DFT results

We ran HISS on the (100) surface of AgAl3 (space group P4/nmm) (7.2 Å film) (remark: doubtful: it includes the strain energy of another functional's geometry) and found that its surface energy γ is 1.0 J/m^2.
When Al(Zn) (next to 2 Pt and 1 Zn) in PtY2Zn3 (space group Pmm2) (sublattice concentration 1/24) is calculated with HSEsol, the electronic DOS in a window of about ±0.4 eV centered on the Fermi energy is 0.523 states/eV per atom.
When Mo(Zr) in FeMnSi2Zr (space group I-4m2) (sublattice concentration 1/5) is calculated with HSE06 (remark: doubtful: it includes the strain energy of another functional's geometry), the substitution energy is 2.6 eV.
We ran r2SCAN+rVV10 on V(Sb)^{0} (site 2 of 3) in BiSb3Sn2Te8 (space group Cm) (42-atom supercell, referenced to the pure elements) (remark: doubtful) and found that its formation energy is 1.1 eV.